First-principles data

compound, symmetry, theory, result
tetragonal YbHAt, P4/nmm, r2SCAN+rVV10, electron affinity of an isolated layer 2.60 eV; monolayer thickness t (top to bottom atomic plane) 5.69 Å; relaxation strain of the exfoliated layer -0.2 %; bulk interlayer spacing 8.94 Å; shortest distance between atoms in adjacent layers 4.34 Å
monoclinic BiSbF8, P21/m, r2SCAN+rVV10, electron affinity of an isolated layer 5.04 eV; monolayer thickness t (top to bottom atomic plane) 6.61 Å; bulk interlayer spacing 6.05 Å; shortest distance between atoms in adjacent layers 2.61 Å
monoclinic BiInCl6 (bismuth indium chloride), C2, r2SCAN+rVV10, electron affinity of an isolated layer 3.73 eV; monolayer thickness t (top to bottom atomic plane) 2.96 Å; bulk interlayer spacing 5.90 Å; shortest distance between atoms in adjacent layers 3.59 Å
rhombohedral SrZnAsI, R-3m, r2SCAN+rVV10, electron affinity of an isolated layer 4.96 eV; monolayer thickness t (top to bottom atomic plane) 11.18 Å; relaxation strain of the exfoliated layer 0.0 %; bulk interlayer spacing 14.65 Å; shortest distance between atoms in adjacent layers 4.27 Å
orthorhombic AgHI2, Pccm, r2SCAN+rVV10, electron affinity of an isolated layer 2.52 eV; monolayer thickness t (top to bottom atomic plane) 3.05 Å; bulk interlayer spacing 6.03 Å; shortest distance between atoms in adjacent layers 3.93 Å
rhombohedral CdI2 (cadmium iodide), R-3m, r2SCAN+rVV10, electron affinity of an isolated layer 3.72 eV; monolayer thickness t (top to bottom atomic plane) 3.44 Å; relaxation strain of the exfoliated layer 0.0 %; bulk interlayer spacing 6.89 Å; shortest distance between atoms in adjacent layers 4.24 Å
TlUOBr4, C2/m, r2SCAN+rVV10, electron affinity of an isolated layer 5.41 eV; monolayer thickness t (top to bottom atomic plane) 3.80 Å; bulk interlayer spacing 6.39 Å; shortest distance between atoms in adjacent layers 3.86 Å
monoclinic CrPTeS3, C2/m, r2SCAN+rVV10, electron affinity of an isolated layer 4.71 eV; monolayer thickness t (top to bottom atomic plane) 3.63 Å; bulk interlayer spacing 6.24 Å; shortest distance between atoms in adjacent layers 3.74 Å
rhombohedral Sb2Te3, R-3m, r2SCAN+rVV10, electron affinity of an isolated layer 4.17 eV; monolayer thickness t (top to bottom atomic plane) 7.38 Å; relaxation strain of the exfoliated layer -0.6 %; bulk interlayer spacing 10.33 Å; shortest distance between atoms in adjacent layers 3.88 Å
monoclinic Ca2PbBr6 (calcium lead bromide), C2/m, r2SCAN+rVV10, electron affinity of an isolated layer 3.23 eV; monolayer thickness t (top to bottom atomic plane) 3.30 Å; relaxation strain of the exfoliated layer -0.5 %; bulk interlayer spacing 6.23 Å; shortest distance between atoms in adjacent layers 3.75 Å
rhombohedral CdGa2I6 (cadmium gallium iodide), R3, r2SCAN+rVV10, electron affinity of an isolated layer 3.79 eV; monolayer thickness t (top to bottom atomic plane) 3.99 Å; relaxation strain of the exfoliated layer 0.3 %; bulk interlayer spacing 7.49 Å; shortest distance between atoms in adjacent layers 4.22 Å
monoclinic In(TeO3)Cl, P21/c, r2SCAN+rVV10, electron affinity of an isolated layer 3.34 eV; monolayer thickness t (top to bottom atomic plane) 6.60 Å; bulk interlayer spacing 8.03 Å; shortest distance between atoms in adjacent layers 3.46 Å
monoclinic P2Te4O13, P21/c, r2SCAN+rVV10, electron affinity of an isolated layer 4.96 eV; monolayer thickness t (top to bottom atomic plane) 12.93 Å; bulk interlayer spacing 9.57 Å; shortest distance between atoms in adjacent layers 2.59 Å
rhombohedral Bi2Se2S, R-3m, r2SCAN+rVV10, electron affinity of an isolated layer 5.00 eV; monolayer thickness t (top to bottom atomic plane) 6.82 Å; relaxation strain of the exfoliated layer -0.3 %; bulk interlayer spacing 9.66 Å; shortest distance between atoms in adjacent layers 3.71 Å
monoclinic SbAsSe3, P21/m, r2SCAN+rVV10, electron affinity of an isolated layer 4.38 eV; monolayer thickness t (top to bottom atomic plane) 4.51 Å; bulk interlayer spacing 6.01 Å; shortest distance between atoms in adjacent layers 3.58 Å
trigonal Pd2TeSe6, P-31m, r2SCAN+rVV10, electron affinity of an isolated layer 4.92 eV; monolayer thickness t (top to bottom atomic plane) 2.97 Å; relaxation strain of the exfoliated layer -4.0 %; bulk interlayer spacing 5.03 Å; shortest distance between atoms in adjacent layers 2.89 Å
InTe, R-3m, r2SCAN+rVV10, electron affinity of an isolated layer 3.75 eV; monolayer thickness t (top to bottom atomic plane) 5.54 Å; relaxation strain of the exfoliated layer -0.2 %; bulk interlayer spacing 8.90 Å; shortest distance between atoms in adjacent layers 4.19 Å
hexagonal MoTe2 (molybdenum telluride), P-6m2, r2SCAN+rVV10, electron affinity of an isolated layer 3.91 eV; monolayer thickness t (top to bottom atomic plane) 3.59 Å; relaxation strain of the exfoliated layer 0.0 %; bulk interlayer spacing 7.34 Å; shortest distance between atoms in adjacent layers 4.06 Å
triclinic C17H11LaO11, P-1, r2SCAN+rVV10, electron affinity of an isolated layer 2.79 eV; monolayer thickness t (top to bottom atomic plane) 8.14 Å; bulk interlayer spacing 6.22 Å; shortest distance between atoms in adjacent layers 1.63 Å
monoclinic SbS2, C2/m, r2SCAN+rVV10, electron affinity of an isolated layer 3.86 eV; monolayer thickness t (top to bottom atomic plane) 2.91 Å; bulk interlayer spacing 4.80 Å; shortest distance between atoms in adjacent layers 3.37 Å
triclinic CoTa2F12 (cobalt tantalum fluoride), P-1, r2SCAN+U+rVV10, electron affinity of an isolated layer 4.58 eV; net magnetisation M of the isolated layer 3 μB per formula unit; monolayer thickness t (top to bottom atomic plane) 7.50 Å; bulk interlayer spacing 8.31 Å; shortest distance between atoms in adjacent layers 2.78 Å
trigonal BaAg2(CO3)2, P-3, r2SCAN+rVV10, electron affinity of an isolated layer 2.85 eV; monolayer thickness t (top to bottom atomic plane) 3.55 Å; relaxation strain of the exfoliated layer -0.8 %; bulk interlayer spacing 6.16 Å; shortest distance between atoms in adjacent layers 2.79 Å
orthorhombic PdPTe, Pbcn, r2SCAN+rVV10, electron affinity of an isolated layer 4.45 eV; monolayer thickness t (top to bottom atomic plane) 4.56 Å; bulk interlayer spacing 7.09 Å; shortest distance between atoms in adjacent layers 3.53 Å
monoclinic BiTaF8 (bismuth tantalum fluoride), P21/m, r2SCAN+rVV10, electron affinity of an isolated layer 3.67 eV; monolayer thickness t (top to bottom atomic plane) 6.54 Å; bulk interlayer spacing 6.10 Å; shortest distance between atoms in adjacent layers 2.64 Å